{"formula": "CdSe", "case": "sheet", "xc": "DFT (PBE)", "theoretical E_gap [eV]": 0.5}